Simulation summary

With MACE-MPA-0 (machine-learned potential), we obtain for K2SrPbGe2O7 [P3] (remark: doubtful: the cell and its end members may not have kept one structure) an energy of mixing from K2Pb2Ge2O7 and K2Sr2Ge2O7 in the P-3 structure of -7.763 meV/atom.